Calculated properties

crystal, space group, system, theory, remark, result
triclinic Rh3Al2Pt22, "P1, triclinic", closely spaced dopants, optPBE-vdW, -, density of states within about 0.4 eV of the Fermi level 1.198 states/eV per atom
triclinic Sc8Hf2Zr, "P-1, triclinic", "(100) surface, film thickness 15.8 Å", r²SCAN, -, mean distance to the nearest neighbour 3.101 Å; distance between the film's outermost nuclei 14.94 Å; shortest distance between two atoms 2.991 Å
tetragonal TiWN, "I4_1md, tetragonal", "(110) surface, film thickness 8.9 Å", HSE06, -, work function 3.47 eV
tetragonal TiNbWAl5, "P4/mmm, tetragonal", "germanium on the aluminum site (next to 6 Al, 2 Nb, 2 Ti and 2 W), 1 out of 20", rev-vdW-DF2, -, density of states within about 0.4 eV of the Fermi level 0.579 states/eV per atom
monoclinic La3IrPt, "C2/m, monoclinic", -, r²SCAN, -, lattice constant a 15.14 Å; lattice constant b 4.341 Å; lattice constant c 9.866 Å
tetragonal Mg4ScSe5, "I4/mmm, tetragonal", "(100) surface, film thickness 5.8 Å", HSE06, -, work function 3.28 eV
Ta2TiNb3W8Cr2, Pm, -, PBEsol, -, formation energy 0.00 eV/atom
rhombohedral In4Al3P7, "R3m, rhombohedral", "neutral phosphorus on the aluminum site (site 2 of 3), 42-atom supercell, elemental reference states", HSE06, doubtful: it includes the strain energy of another functional's geometry, formation energy 3.36 eV